DFT results

At the ωB97X-D3(BJ) level, gaseous GaMe2(OEt)⁻ (doublet, anion of: ethoxodimethylgallium) (remark: the ion is at best metastable) shows a highest Hirshfeld spin population on one methyl ligand of 0.11 and a sum of Hirshfeld atomic spin populations over the ethoxide ligand of 0.08. At the ωB97X-D3(BJ) level, gaseous GaMe2F⁺ (doublet, cation of: fluorodimethylgallium) shows a highest Hirshfeld spin population on one methyl ligand of 0.69 and a Hirshfeld spin on F of 0.04. At the ωB97X-D3(BJ) level, gaseous SiMe3Br⁺ (doublet, cation of: bromotrimethylsilane) shows a highest Hirshfeld spin population on one methyl ligand of 0.59 and a Hirshfeld spin on Br of 0.21.